At the transition-state theory on r2SCAN+rVV10 level, the reaction O-H* + MoCl5 → O-MoCl4* + HCl at a full inhibitor layer of 3-hexyne (bound by hexyne + H* → C6H11*; 2.5 per nm²), less one molecule per cell, on a-HfO₂ slab with 6.7 surface OH per nm² (A = 1.19 nm², P = 10 Pa) (remark: not checked against measurements; from a constrained structure, not a true saddle; one patch of a glass that a learned potential made; the true top may be higher; with estimated vibrations) shows a log10 of the net rate per site in s⁻¹, ignoring competing reactions (250 °C) of 4.1, a log10 of the net rate per site in s⁻¹, ignoring competing reactions (400 °C) of 4.1 and a log10 of the net rate per site in s⁻¹, ignoring competing reactions (550 °C) of 4.0.